With LC-ωPBE-D3(BJ)/SMD//B3LYP-D4, we obtain for the SnF3-NHSn(OH)3 + HCl reaction in water (Sn–N cleavage, cluster model of an oxidized Sn nitride surface) (reactants plus 3 explicit H2O, preformed etchant complex conc. 1 M, incoming group attaches to the metal first) (remark: this method missed its lab check; the change with temperature is unreliable; rough, as its top isn't a saddle; the metal has fewer neighbors than in many solids, so may react far more easily than its film; the metal may hold too few waters; ωB97M-V's barriers on metals are below measured ones; forms with a further bridge, which can be much lower, were left out) a log₁₀(k_TST/s⁻¹) per bond (80 °C, [preassociated etchant] = 1 M) of -1.9.